formula  system  functional  remark  result
Cu (111), bare  reaction CoCp(CO)2 → C7H4CoO2* + H* (by C-H scission; CoCp(CO)2 = dicarbonyl(cyclopentadienyl)cobalt), 0.88 nm² supercell  RPBE//r²SCAN+rVV10  r2SCAN+rVV10 missed its lab check on barriers  apparent activation energy relative to the separated reactants 2.22 eV
amorphous HfO₂ with 6.7×10¹⁴ OH/cm²  reaction O-[C6H12BO2]* + HfCl4 → O-HfCl3* + [C6H12BO2]Cl at a full inhibitor layer of pinacolborane (bound by HBpin + H* → BC6H12O2* + H2; 3.3 per nm²), 1.19 nm² supercell  ωB97M-V//r²SCAN+rVV10  not checked against measurements; a surface atom is drawn up, over an unknown barrier; an unconfirmed saddle; includes a rearrangement of the surface; one patch of a glass that a learned potential made; other bonds change too; the top may be a constrained point on the way into the layer  apparent activation energy relative to the separated reactants 0.94 eV; activation barrier relative to the adsorbed state 1.44 eV
bare Ru(0001)  reaction Ru(tmm)(CO)3 → Ru(tmm)(CO)2* + CO* (Ru(tmm)(CO)3 = tricarbonyl(trimethylenemethane)ruthenium) at a full inhibitor layer of benzoic acid (bound by PhCOOH → C7H5O2* + ½ H2; 1.9 per nm²), 1.57 nm² cell  optB88-vdW//r²SCAN+rVV10  not checked against measurements; the inhibitors move aside, over an unknown barrier; the top is only an upper limit; the top may be a constrained point on the way into the layer  apparent activation energy relative to the separated reactants 1.27 eV; E_TS(inhibited) − E_TS(uninhibited), each at its best site 4.42 eV
W (110), bare  reaction [C6H5N]H* + Mo(NtBu)2(NMe2)2 → [C6H5N]Mo(NtBu)2(NMe2)* + HNMe2 (Mo(NtBu)2(NMe2)2 = bis(tert-butylimido)bis(dimethylamido)molybdenum) at a full inhibitor layer of aniline (bound by aniline → C6H6N* + ½ H2; 2.7 per nm²), 1.48 nm² supercell  optB88-vdW//r²SCAN+rVV10  not checked against measurements; from a constrained structure, not a true saddle  apparent activation energy relative to the separated reactants 0.14 eV; activation barrier relative to the adsorbed state 1.42 eV